orthorhombic NaNO2 (Imm2), at 10 GPa
functional: PBEsol+D3
lowest ω_opt(Γ) (< 0 if imaginary): 176.3 cm-1

tetragonal TaNi2Si2 (I4/mmm), on the lattice of HfNi2Si2
functional: HSE06
lowest ω_opt(Γ) (< 0 if imaginary): 82.26 cm-1

La2PdCu (P4/mmm)
functional: HSE06
lowest ω_opt(Γ) (< 0 if imaginary): 47.31 cm-1

zinc-blende GaSb (F-43m), +4.5% shear strain between [110] and [001]
functional: PBEsol
lowest ω_opt(Γ) (< 0 if imaginary): 214.2 cm-1

ZrAu3 (P63/mmc)
functional: PET-MAD-S 1.6 (machine-learned potential)
lowest ω_opt(Γ) (< 0 if imaginary): 15.12 cm-1

MgLuAlO4 (Imma)
functional: r2SCAN
lowest ω_opt(Γ) (< 0 if imaginary): 75.14 cm-1
mean high-frequency relative permittivity: 3.341
orientationally averaged refractive index in the long-wavelength limit: 1.828

tetragonal MgAgF4 (I4/mcm)
functional: PBEsol
lowest ω_opt(Γ) (< 0 if imaginary): -28.74 cm-1

tetragonal Cd5OSe4 (I-4m2)
functional: r2SCAN
lowest ω_opt(Γ) (< 0 if imaginary): 30.53 cm-1